Computed values

* Mg3HgTe4 (space group I-42m): derived from HSE06, and from the study of doping limits (r2SCAN+rVV10, against HSE06's band edges) separation of the n-type and p-type Fermi-level pinning energies 1.65 eV
* trigonal InSiS$_3$ (space group P$\bar{3}$1m): optB86b-vdW cell volume per atom 21.9 A^3/atom
* orthorhombic scandium monoxide (ScO) (space group Pmmn), (031) slab: DFT-r2SCAN r2SCAN-calculated energy of nondissociative adsorption of NH$_3$ -1.11 eV
* monoclinic SrCa$_7$Sc$_{16}$Se$_{32}$ (space group C2/m): HSEsol cell volume per atom 24.9 A^3/atom
* shirokshinite (KNaMg$_2$Si$_4$O$_{10}$F$_2$): DFT-r2SCAN crystal density 2.90 g/cm^3, decomposition energy ΔE$_d$ (compound minus competing phases) -30 meV atom⁻¹, cohesive energy 5.79 eV per atom
* orthorhombic Ga$_2$Te$_2$S (space group Imm2), (110) slab: the study of adsorption in HSE06 (starting from r2SCAN+rVV10's structures) hybrid-DFT (HSE06) adsorption energy for *O 1.67 eV, hybrid-DFT (HSE06) adsorption energy for *S 0.27 eV, HSE06 adsorption energy of O relative to that of S 1.404 eV
* cubic LiSc$_3$Pt$_4$ (space group Im$\bar{3}$m), (111) slab: r2SCAN+rVV10 E$_{surf}$ 1.68 J/m²
* monoclinic Ta$_{44}$VB$_{90}$ (space group C2/m): DFT-r2SCAN calculated VBM–CBM gap 0.00 eV
* monoclinic Th$_4$As$_3$S (space group P2/c): DFT-r2SCAN calculated VBM–CBM gap 0.00 eV
* Ba3Ag4Sn4 (space group Immm), (001) surface: DFT-r2SCAN E$_{surf}$ 0.61 J/m²
* orthorhombic Sc$_5$Pd$_2$Ga$_5$ (space group Immm), (013) slab: DFT-r2SCAN E$_{vac}$ − E$_F$ 4.00 eV
* cubic In$_3$AlP$_4$ (space group P$\bar{4}$3m), (100) slab: DFT-r2SCAN E$_{surf}$ 1.03 J/m²
* orthorhombic NaCu$_3$O$_2$ (space group Ibam): r2SCAN+U shear modulus G 20 GPa, Young's modulus 56 GPa
* hexagonal NdPt$_3$Cu$_2$ (space group P6/mmm): DFT-r2SCAN rms Fermi velocity 5.33 10⁵ m/s, unscreened plasma frequency along a 4.04 eV, ω$_p$,b 4.04 eV, ħω_p,c 5.21 eV
* orthorhombic Y$_2$Ti$_3$O$_9$ (space group Pnma), Pd$_\text{Y}$ center: the study of a defect (r2SCAN, against HSE06's band edges) ΔH$_f$ of the defect at E$_F$ = E$_{VBM}$ + E$_g$/2 in its most favorable growth limit 1.58 eV
* hexagonal Mn$_5$Ge$_3$ (space group P6$_3$/mcm), (10$\bar{1}$2) slab: DFT-r2SCAN E$_{vac}$ − E$_F$ 4.33 eV
* monoclinic Y$_4$In$_2$O (space group P2$_1$/m), (10$\bar{1}$) slab: r2SCAN+rVV10 E$_{vac}$ − E$_F$ 3.54 eV
* Ag8Cd4PdGe3Te12Se4 (space group Cm), (001) surface: r2SCAN+rVV10 E$_{surf}$ 0.38 J/m²
* tetragonal CaFeO$_2$ (space group P$\bar{4}$2$_1$m), (110) slab: band alignment (HSE06, as a correction to r2SCAN) (remark: about 2.1 eV less on a face of like energy) HSE06 valence band offset (hole barrier) from InP 0.27 eV, limiting energy barrier from InP at the lowest-energy facet with the HSE06 hybrid functional 0.27 eV
* triclinic RuCu$_3$Si$_8$P$_{12}$ (space group P1): DFT-r2SCAN shear modulus G 54 GPa, Young's modulus 139 GPa
* monoclinic MnTi$_{15}$S$_{32}$ (space group Cm): DFT-r2SCAN crystal density 3.17 g/cm^3, decomposition energy ΔE$_d$ (compound minus competing phases) 21 meV atom⁻¹, cohesive energy 4.93 eV per atom
* Sr3Si2 (space group P43212): DFT-r2SCAN crystal density 3.60 g/cm^3, decomposition energy ΔE$_d$ (compound minus competing phases) 38 meV atom⁻¹, cohesive energy 3.40 eV per atom
* rhombohedral Si$_{19}$Te$_8$ (space group R3c), As$_\text{Te}$ center: the study of a defect (r2SCAN, against HSE06's band edges) ΔH$_f$ of the defect at E$_F$ = E$_{VBM}$ + E$_g$/2 in its most favorable growth limit -0.07 eV
* TiZnGa2 (space group P4/mmm): DFT-r2SCAN cell volume per atom 14.8 A^3/atom
* Cu8Ge3 (space group C2/m): r2SCAN+rVV10 crystal density 8.83 g/cm^3, decomposition energy ΔE$_d$ (compound minus competing phases) 48 meV atom⁻¹, cohesive energy 4.06 eV per atom, DOS(E$_F$) 0.31 per eV per atom
* orthorhombic BaGd$_2$O$_4$ (space group Pnma): DFT-r2SCAN minimum swap energy ΔE$_{swap}$ over pairs of unlike atoms 2.04 eV
* PmTiSbO6 (space group P312): DD-r2SCANH (remark: 4f levels left out) DD-r²SCANH direct–fundamental gap difference E$_g$,dir − E$_g$ 0.21 eV
* TaMoTe4 (space group Pmn21): r2SCAN+D4 cell volume per atom 26.2 A^3/atom
* tetragonal Pd$_5$PbSi (space group P4/mmm): DFT-r2SCAN bulk elastic modulus 157 GPa
* Mg3Se2S (space group Cc), (33-1) surface: r2SCAN+rVV10 E$_{surf}$ 0.68 J/m²
* tetragonal SmZn$_{12}$ (space group I4/mmm), (100) slab: DFT-r2SCAN E$_{surf}$ 1.18 J/m²
* rhombohedral Bi$_3$S$_4$ (space group R$\bar{3}$m): r2SCAN+D4 formation energy from the elements -0.32 eV per atom